Computed values

Calculations on Al6PAs3Sb2 (space group Pmm2) (-1.2% uniaxial strain along [010]) with MACE-MPA-0+D3(BJ) (machine-learned potential) yield an energy relative to the unstrained cell of 0.894 meV/atom and a uniaxial stress, positive in tension of -0.993 GPa.

Calculations on monoclinic ordered Hg2Sn0.5Ge0.5Se4 (space group C2, No. 5) (+3.6% uniaxial strain along [010]) with DFT (PBE) yield an energy relative to the unstrained cell of 2.694 meV/atom and a uniaxial stress, positive in tension of 0.840 GPa.

With DFT-LDA, we obtain for rhombohedral Pb4 Se7 Sn3 (space group R-3m, No. 166) (+1% biaxial strain in the (0001) plane) an energy relative to the unstrained cell of 1.246 meV/atom and a mean in-plane stress, positive in tension of 0.768 GPa.

Calculations on orthorhombic SnSe2 (tin(IV) selenide) (space group Ibam, No. 72) (+0.5% uniaxial strain along [100]) with DFT-LDA yield an energy relative to the unstrained cell of 0.029 meV/atom and a uniaxial stress, positive in tension of 0.068 GPa.

With Stillinger-Weber (force field), we obtain for trigonal S3 Se1 Te2 Zn6 (space group P3m1, No. 156) (+1.6% biaxial strain in the (0001) plane) an energy relative to the unstrained cell of 7.037 meV/atom and a mean in-plane stress, positive in tension of 2.903 GPa.

With GFN1-xTB (tight binding), we obtain for rhombohedral Al1 Ga4 In1 P6 (space group R3, No. 146) (-1% biaxial strain in the (0001) plane) an energy relative to the unstrained cell of 2.238 meV/atom and a mean in-plane stress, positive in tension of -1.617 GPa.

Calculations on orthorhombic Ru1 Y3 (space group Pnma, No. 62) (-1% biaxial strain in the (001) plane) with PET-MAD-S 1.6 (machine-learned potential) yield an energy relative to the unstrained cell of 1.458 meV/atom and a mean in-plane stress, positive in tension of -0.846 GPa.

With PET-OMat-S (machine-learned potential), we obtain for tetragonal Ca1 In2 Si2 (space group P4mm, No. 99) (+0.5% uniaxial strain along [001]) an energy relative to the unstrained cell of 0.090 meV/atom and a uniaxial stress, positive in tension of 0.210 GPa.

With DFT (PBEsol), we obtain for monoclinic In2 Mg5 (space group C2/m, No. 12) (+3% biaxial strain in the (100) plane, other dimensions held) (remark: doubtful) an energy relative to the unstrained cell of 11.86 meV/atom.

Calculations on trigonal Br2 Ge3 I4 (space group P-3m1, No. 164) (+1% biaxial strain in the (0001) plane) with optB88-vdW yield an energy relative to the unstrained cell of 0.932 meV/atom and a mean in-plane stress, positive in tension of 0.421 GPa.

With SevenNet-0 (machine-learned potential), we obtain for Co4NiAl5 (space group P4/m) (-3.6% biaxial strain in the (001) plane, other dimensions held) an energy relative to the unstrained cell of 40.43 meV/atom and a mean in-plane stress, positive in tension of -16.82 GPa.

Calculations on 2H-WSSe (+2% biaxial strain in the (0001) plane, other dimensions held) with PET-OMat-S+D3(BJ) (machine-learned potential) yield an energy relative to the unstrained cell of 11.68 meV/atom and a mean in-plane stress, positive in tension of 4.832 GPa.